Computed values

HSE06 on r²SCAN geometries gives ZnSe:Al (F-43m, [Al] = 1.4×10²¹ cm⁻³, 6.25% of the Zn sublattice) (periodic charge-neutral doping, pristine r2SCAN lattice constants, SOC not included) (remark: this method missed its lab check; the sampled k-points may miss some valleys) an EF relative to the VB edge of 3.727 eV, a doping-induced increase in optical bandgap of 1.499 eV, an electron optical effective mass of 0.393 m_0 and an unscreened Drude plasma energy of 2.20 eV.
B3LYP-D4/C-PCM predicts that TS2 of ClO⁻-mediated oxidation of the Ge-Si bond in the Ge(OH)3-SiH3 cluster (SiGe model) in aqueous solution (3 further explicit waters, etchant at 1 mol/L, multistep oxidation; at this point: Ge-O forms, Ge-Si breaks and O-Cl breaks) has a d(Ge–Si) for the bond to the leaving group of 2.403 angstrom, an imaginary frequency magnitude of 74 cm⁻¹, a Ge-O distance (forming bond) of 2.778 angstrom and an angle of the bond being formed to the leaving-group bond of 48 degrees.